| crystal | symmetry | case | theory | result |
|---|---|---|---|---|
| RbIBr2 | R-3m | - | SG4 | ⟨ε∞⟩ 3.759; mean long-wavelength refractive index 1.939; optical birefringence (extraordinary minus ordinary) 0.610 |
| CdLi2Cl2Br2 | Cmmm | at the lattice parameters of Li2MgCl2Br2 | DFT-LDA | ⟨ε∞⟩ 3.717; mean long-wavelength refractive index 1.928 |